Simulation summary

PBEsol+DMFT gives FeNi6 (space group Immm) a largest lasting moment of a d shell in the paramagnet of 2.314 μB and a largest instantaneous moment of a d shell of 2.633 μB.
PBEsol+DMFT predicts that the neutral B interstitial in SrNb5O8 (space group P4/m) (28 atoms/cell) has a largest lasting moment of a d shell in the paramagnet of 0.083 μB and a largest instantaneous moment of a d shell of 1.542 μB.
PBEsol+DMFT gives a substitutional Fe impurity at the Co site in Heusler TiCo2Al (on 1 of 16 sublattice sites) a largest lasting moment of a d shell in the paramagnet of 0.351 μB and a largest instantaneous moment of a d shell of 1.654 μB.
PBEsol+DMFT predicts that the (100) surface of BaMnRuP2 (space group I-4m2) (5.8 Å film) has a largest lasting moment of a d shell in the paramagnet of 3.152 μB and a largest instantaneous moment of a d shell of 3.362 μB.
PBEsol+DMFT predicts that rutile RuO2 has a largest lasting moment of a d shell in the paramagnet of 0.660 μB, a largest instantaneous moment of a d shell of 1.663 μB and a mass enhancement of the quasiparticles of 1.666.
PBEsol+DMFT gives Heusler TiFe2Ga a largest lasting moment of a d shell in the paramagnet of 0.589 μB, a largest instantaneous moment of a d shell of 1.853 μB and a mass enhancement of the quasiparticles of 1.711.
PBEsol+DMFT gives Pt substituting for Ru in LaYRu4 (space group F-43m) (1 in 16) a largest lasting moment of a d shell in the paramagnet of 0.201 μB and a largest instantaneous moment of a d shell of 1.574 μB.
PBEsol+DMFT gives a neutral O vacancy in Ba3Nb4O12 (space group Im-3m) (38-atom cell) a largest lasting moment of a d shell in the paramagnet of 0.266 μB and a largest instantaneous moment of a d shell of 1.512 μB.
PBEsol+DMFT predicts that a neutral Ba vacancy (site 1 of 2) in Ba3Fe2SnO9 (space group P4/mmm) (30 atoms/cell) has a largest lasting moment of a d shell in the paramagnet of 3.457 μB and a largest instantaneous moment of a d shell of 3.659 μB.
PBEsol+DMFT predicts that Ca2NiC2 (space group P-3m1) has a largest lasting moment of a d shell in the paramagnet of 0.034 μB, a largest instantaneous moment of a d shell of 0.949 μB and a mass enhancement of the quasiparticles of 1.021.
PBEsol+DMFT gives Ti15Te11Br (space group Cm) a largest lasting moment of a d shell in the paramagnet of 0.363 μB and a largest instantaneous moment of a d shell of 1.743 μB.
PBEsol+DMFT predicts that Co3CuS8 (space group R-3) has a largest lasting moment of a d shell in the paramagnet of 0.561 μB and a largest instantaneous moment of a d shell of 1.457 μB.
PBEsol+DMFT predicts that a (1 1 0)-oriented NiAlP surface (space group F-43m) (3.8 Å thin film) has a largest lasting moment of a d shell in the paramagnet of 0.034 μB, a largest instantaneous moment of a d shell of 0.953 μB and a mass enhancement of the quasiparticles of 1.121.
PBEsol+DMFT predicts that CaCo4P2 (space group P4_2/mnm) has a largest lasting moment of a d shell in the paramagnet of 0.234 μB and a largest instantaneous moment of a d shell of 1.423 μB.
PBEsol+DMFT predicts that RbMnCl2Br (space group I4/mcm) has a largest lasting moment of a d shell in the paramagnet of 4.837 μB and a largest instantaneous moment of a d shell of 4.853 μB.
PBEsol+DMFT predicts that Tb3Y2Ru2O12 (space group C2/m) has a largest lasting moment of a d shell in the paramagnet of 0.917 μB, a largest instantaneous moment of a d shell of 1.792 μB and a mass enhancement of the quasiparticles of 2.292.
PBEsol+DMFT predicts that Cs2LiCoC6N6 (space group Fm-3m) has a largest lasting moment of a d shell in the paramagnet of 0.040 μB and a largest instantaneous moment of a d shell of 1.253 μB.
PBEsol+DMFT predicts that V2Sn2SSe7 (space group Cm) has a largest lasting moment of a d shell in the paramagnet of 0.964 μB and a largest instantaneous moment of a d shell of 1.998 μB.
PBEsol+DMFT predicts that a substitutional Ni impurity at the Co site in Heusler MnCo2Ge (on 1 of 16 sublattice sites) has a largest lasting moment of a d shell in the paramagnet of 3.380 μB and a largest instantaneous moment of a d shell of 3.563 μB.
PBEsol+DMFT gives a (1 1 0)-oriented L10 CoNi surface (space group P4/mmm) (8.6 Å thin film) a largest lasting moment of a d shell in the paramagnet of 1.685 μB and a largest instantaneous moment of a d shell of 1.895 μB.
PBEsol+DMFT predicts that Cr2AgS4 (space group I4_1/amd) has a largest lasting moment of a d shell in the paramagnet of 2.981 μB and a largest instantaneous moment of a d shell of 3.243 μB.
PBEsol+DMFT predicts that a neutral Mn vacancy in Cs3MnH5 (space group I4/mcm) (36 atoms/cell) has a largest lasting moment of a d shell in the paramagnet of 4.706 μB and a largest instantaneous moment of a d shell of 4.737 μB.
PBEsol+DMFT gives a (1 0 0)-oriented HfFe4Ge2 surface (space group P4_2/mnm) (10.4 Å thin film) a largest lasting moment of a d shell in the paramagnet of 2.727 μB and a largest instantaneous moment of a d shell of 2.887 μB.
PBEsol+DMFT gives LiFeSn2O6 (space group R3) a largest lasting moment of a d shell in the paramagnet of 4.721 μB and a largest instantaneous moment of a d shell of 4.747 μB.